First-principles data

| formula | space group | system | functional | remark | surface energy per unit area [J/m^2] |
|---|---|---|---|---|---|
| La8CuSn2 | P-1 | (010) surface, 12.9 Å film | r²SCAN | - | 0.9 |
| (11-20)-oriented Sr2NiCuP2 surface | No. 187 | film thickness 7.9 Å | HSE | doubtful: it includes the strain energy of another functional's geometry | 1.0 |